Calculated properties

CaRhAl (P-62m)
functional: PET-MAD-S 1.6 (machine-learned potential)
elastic constant C44: 53.58 GPa
Poisson's ratio (Hill average): 0.286
longitudinal speed of sound in a polycrystal: 5.380 km/s
transverse speed of sound in a polycrystal: 2.945 km/s
elastic Debye temperature: 366.9 K

CsCaH2F (P4/mmm, #123)
functional: PET-MAD-S 1.6+D3(BJ) (machine-learned potential)
elastic constant C44: 24.36 GPa
Poisson's ratio (Hill average): 0.176
longitudinal speed of sound in a polycrystal: 4.409 km/s
transverse speed of sound in a polycrystal: 2.764 km/s
elastic Debye temperature: 341.5 K

LiNbIrGa (F-43m, #216)
functional: DFT-PBEsol
elastic constant C44: 131.3 GPa
Poisson's ratio (Hill average): 0.295
longitudinal speed of sound in a polycrystal: 5.343 km/s
transverse speed of sound in a polycrystal: 2.881 km/s
elastic Debye temperature: 396.0 K

Ca4BiTe2I (I4/mmm, #139)
functional: PET-OMat-S (machine-learned potential)
elastic constant C44: 14.46 GPa
Poisson's ratio (Hill average): 0.227
longitudinal speed of sound in a polycrystal: 3.438 km/s
transverse speed of sound in a polycrystal: 2.042 km/s
elastic Debye temperature: 207.9 K

ZrPb2S5Se (P3m1, #156)
functional: rVV10
elastic constant C44: 3.56 GPa
Poisson's ratio (Hill average): 0.349

MgCdZn2S4 (P-42m, #111)
functional: PET-MAD-S 1.6+D3(BJ) (machine-learned potential)
elastic constant C44: 34.22 GPa
Poisson's ratio (Hill average): 0.343
longitudinal speed of sound in a polycrystal: 5.139 km/s
transverse speed of sound in a polycrystal: 2.513 km/s
elastic Debye temperature: 303.0 K

CrNi3Zn2 (P4/mmm, #123)
functional: PET-OMat-S (machine-learned potential)
elastic constant C44: 107.6 GPa
Poisson's ratio (Hill average): 0.304
longitudinal speed of sound in a polycrystal: 5.587 km/s
transverse speed of sound in a polycrystal: 2.966 km/s
elastic Debye temperature: 434.8 K

CuAuCdGeTe4 (I-4)
functional: PET-OMAD-S (machine-learned potential)
elastic constant C44: 21.15 GPa
Poisson's ratio (Hill average): 0.360
longitudinal speed of sound in a polycrystal: 3.264 km/s
transverse speed of sound in a polycrystal: 1.528 km/s
elastic Debye temperature: 165.7 K

YGaSe3 (R3m, #160)
functional: MACE-MPA-0+D3(BJ) (machine-learned potential)
elastic constant C44: 18.06 GPa
Poisson's ratio (Hill average): 0.246

In4GeS3 (I4/mmm)
functional: PET-OMat-S (machine-learned potential)
elastic constant C44: 26.30 GPa
Poisson's ratio (Hill average): 0.299
longitudinal speed of sound in a polycrystal: 4.204 km/s
transverse speed of sound in a polycrystal: 2.252 km/s
elastic Debye temperature: 263.9 K

LaMgAuAg (R3m, #160)
functional: MACE-MPA-0 (machine-learned potential)
elastic constant C44: 28.45 GPa
Poisson's ratio (Hill average): 0.327
longitudinal speed of sound in a polycrystal: 3.365 km/s
transverse speed of sound in a polycrystal: 1.706 km/s
elastic Debye temperature: 197.0 K

Ba2Zn2SiSn (P-6m2, #187)
functional: PET-MAD-S 1.6 (machine-learned potential)
elastic constant C44: 26.91 GPa
Poisson's ratio (Hill average): 0.240
longitudinal speed of sound in a polycrystal: 3.958 km/s
transverse speed of sound in a polycrystal: 2.315 km/s
elastic Debye temperature: 247.9 K

KMg4Bi3 (P4/mmm, #123)
functional: PET-MAD-S 1.6+D3(BJ) (machine-learned potential)
elastic constant C44: 6.18 GPa
Poisson's ratio (Hill average): 0.269

K2YTlI6 (R3)
functional: PET-OMAD-S (machine-learned potential)
elastic constant C44: 5.33 GPa
Poisson's ratio (Hill average): 0.359
longitudinal speed of sound in a polycrystal: 1.967 km/s
transverse speed of sound in a polycrystal: 0.921 km/s
elastic Debye temperature: 86.78 K

HfNi6Ga (P4/mmm)
functional: PET-OMat-S (machine-learned potential)
elastic constant C44: 119.7 GPa
Poisson's ratio (Hill average): 0.298
longitudinal speed of sound in a polycrystal: 5.363 km/s
transverse speed of sound in a polycrystal: 2.877 km/s
elastic Debye temperature: 416.5 K

Nb3W3Ge2Si (P-62m)
functional: MACE-MPA-0 (machine-learned potential)
elastic constant C44: 94.60 GPa
Poisson's ratio (Hill average): 0.329
longitudinal speed of sound in a polycrystal: 5.481 km/s
transverse speed of sound in a polycrystal: 2.770 km/s
elastic Debye temperature: 367.3 K

BaMgHg2Al2 (P-3m1, #164)
functional: PET-MAD-S 1.6 (machine-learned potential)
elastic constant C44: 10.04 GPa
Poisson's ratio (Hill average): 0.362
longitudinal speed of sound in a polycrystal: 3.286 km/s
transverse speed of sound in a polycrystal: 1.526 km/s
elastic Debye temperature: 175.2 K

Pb3SnTe4 (R-3m)
functional: PET-OMAD-S (machine-learned potential)
elastic constant C44: 41.87 GPa
Poisson's ratio (Hill average): 0.273
longitudinal speed of sound in a polycrystal: 2.926 km/s
transverse speed of sound in a polycrystal: 1.634 km/s
elastic Debye temperature: 169.2 K

Ga3Al4As7 (I-4m2, #119)
functional: PET-MAD-S 1.6+D3(BJ) (machine-learned potential)
elastic constant C44: 52.81 GPa
Poisson's ratio (Hill average): 0.253
Vickers hardness (empirical estimate): 6.094 GPa
longitudinal speed of sound in a polycrystal: 5.251 km/s
transverse speed of sound in a polycrystal: 3.018 km/s
elastic Debye temperature: 353.4 K

RuPdNi2Si2 (P4mm, #99)
functional: MACE-MPA-0 (machine-learned potential)
elastic constant C44: 92.14 GPa
Poisson's ratio (Hill average): 0.339

ordered Hg0.75Zn0.25Se (I-42m, #121)
functional: DFT-PBEsol
elastic constant C44: 25.15 GPa
Poisson's ratio (Hill average): 0.358
longitudinal speed of sound in a polycrystal: 3.203 km/s
transverse speed of sound in a polycrystal: 1.507 km/s
elastic Debye temperature: 168.2 K

K2CuIrH6 (P-3m1)
functional: MACE-MPA-0+D3(BJ) (machine-learned potential)
elastic constant C44: 5.45 GPa
Poisson's ratio (Hill average): 0.296

ErMo5 (P4/mmm)
functional: PET-OMat-S (machine-learned potential)
elastic constant C44: 63.21 GPa
Poisson's ratio (Hill average): 0.306
longitudinal speed of sound in a polycrystal: 5.025 km/s
transverse speed of sound in a polycrystal: 2.657 km/s
elastic Debye temperature: 341.5 K

RbIBr2 (P63/mmc, #194)
functional: HISS
elastic constant C44: 0.25 GPa

InAlS3 (R3c)
functional: PET-OMAD-S (machine-learned potential)
elastic constant C44: 35.34 GPa
Poisson's ratio (Hill average): 0.303
longitudinal speed of sound in a polycrystal: 5.797 km/s
transverse speed of sound in a polycrystal: 3.082 km/s
elastic Debye temperature: 382.5 K

WZ AlAs
functional: DFT-PBEsol
elastic constant C44: 31.00 GPa
highest zone-centre vibration of the computed cell: 356.8 cm⁻¹
Poisson's ratio (Hill average): 0.276
longitudinal speed of sound in a polycrystal: 5.769 km/s
transverse speed of sound in a polycrystal: 3.207 km/s
elastic Debye temperature: 374.3 K
observed: AlAs (F-43m): Poisson's ratio = 0.27, longitudinal speed of sound = 5.7 km/s (approximate, derived from GaAs/AlAs superlattice line frequencies with elastic model, along growth axis, Raman folded acoustic phonons); AlAs (sphalerite, F-43m): Debye temperature = 417 K

LuZr4 (I4/m, #87)
functional: PET-OMat-S (machine-learned potential)
elastic constant C44: 33.25 GPa
Poisson's ratio (Hill average): 0.347
longitudinal speed of sound in a polycrystal: 3.774 km/s
transverse speed of sound in a polycrystal: 1.828 km/s
elastic Debye temperature: 211.8 K

SrSc2HfO6 (P-3m1)
functional: PET-OMat-S (machine-learned potential)
elastic constant C44: 51.94 GPa
Poisson's ratio (Hill average): 0.338
longitudinal speed of sound in a polycrystal: 6.219 km/s
transverse speed of sound in a polycrystal: 3.079 km/s
elastic Debye temperature: 428.7 K

NiAs-type NiTe (P63/mmc, #194)
functional: PET-OMAD-S (machine-learned potential)
elastic constant C44: 35.59 GPa
Poisson's ratio (Hill average): 0.348
longitudinal speed of sound in a polycrystal: 4.251 km/s
transverse speed of sound in a polycrystal: 2.052 km/s
elastic Debye temperature: 262.5 K

Zr2Sn3S7Se3 (P3m1, #156)
functional: MACE-MPA-0+D3(BJ) (machine-learned potential)
elastic constant C44: 9.52 GPa
Poisson's ratio (Hill average): 0.255

Au2PdIn (I-4m2, #119)
functional: SevenNet-0 (machine-learned potential)
elastic constant C44: 15.30 GPa
Poisson's ratio (Hill average): 0.451
longitudinal speed of sound in a polycrystal: 3.204 km/s
transverse speed of sound in a polycrystal: 0.956 km/s
elastic Debye temperature: 123.6 K

Ti2InAlC (P4/mmm, #123)
functional: PET-OMAD-S (machine-learned potential)
elastic constant C44: 77.57 GPa
Poisson's ratio (Hill average): 0.276
longitudinal speed of sound in a polycrystal: 6.461 km/s
transverse speed of sound in a polycrystal: 3.597 km/s
elastic Debye temperature: 489.1 K